Simulation summary

1. ZrPt3S3Se5 in Pm: HSE06+D3(BJ) calculated lowest direct bandgap 0.830 eV, hole effective mass (harmonic mean over directions) 0.546 m_e
2. ordered Ca2Al0.5Ga1.5O5 in Fmm2: r2SCAN highest Γ-point phonon frequency of the simulation cell 795.4 cm^-1, ΔH_mix relative to Ca2Al2O5 (Fmmm) and Ca2Ga2O5 (Fmmm) 6.166 meV atom⁻¹
3. LaCoBN in P4/nmm: PBEsol mean density of states in a window of roughly ±0.2 eV centred on E_F 0.279 states/eV per atom, isotropic shear modulus μ (Hill approximation) 79.40 GPa, E_VRH 207.4 GPa, elastic stiffness c11 265.0 GPa, elastic stiffness c12 152.7 GPa, elastic stiffness c13 119.2 GPa
4. K2NiF4-type Ca2SiO4 in I4/mmm: PBE0 (remark: without LO-TO splitting) highest optical phonon frequency at Γ 741 cm^-1
5. α-Ti in P6_3/mmc, -1.6% [1-100] uniaxial strain: PBEsol+DMFT largest screened d-shell local moment in the paramagnetic phase 0.130 μB, largest instantaneous d-shell moment m_inst 1.677 μB, quasi-particle mass in units of the bare band mass 1.206
6. RbKBi2F8 in C2/m: BEEF-vdW (remark: doubtful) hole effective mass (harmonic mean over directions) 4.095 m_e
7. Mn2Ni3Cu in P4/mmm: BEEF-vdW total magnetic moment per atom 0.00 μB/atom
8. ordered Ta0.25Nb0.75CoGe in P-43m: PBEsol bulk modulus B_0 201 GPa
9. BaMgCu2P2 in P-3m1, -0.5% biaxial strain in the (11-20) plane: PBEsol atomic volume 18.0 A^3/atom
10. chalcopyrite MgSiP2 in I-42d, -2.25% uniaxial strain along [001]: HSE06 calculated lowest direct bandgap 1.871 eV [lab value: unstrained MgSiP2 (chalcopyrite, I-42d): band gap 2.03 eV (298 K, pseudodirect, E perpendicular to c, photoconductivity)]
11. Ti2TaPb in P4/mmm: TPSS mean density of states in a window of roughly ±0.2 eV centred on E_F 0.692 states/eV per atom, mean Fermi speed 3.595 10⁵ m/s
12. LaLu2Cu in P4mm: BEEF-vdW atomic volume 27.1 A^3/atom
13. CsRb2NbSe3Te in Cm, +2% [010] uniaxial strain: MS0 E_strain 0.616 meV atom⁻¹, uniaxial stress (tension positive) 0.266 GPa
14. ordered MgS0.25Se0.5Te0.25 in P-4m2, +1.6% [110] uniaxial strain: PBEsol atomic volume 26.9 A^3/atom
15. CaMgS2 in P4/mmm: PBEsol electron band mass 0.34 m_e
16. GeO in I4/m: r²SCAN+rVV10 lattice parameter a 9.623 Å, c-axis lattice parameter 2.934 Å, ρ 4.334 g/cm^3, mean nearest-neighbor separation 1.931 Å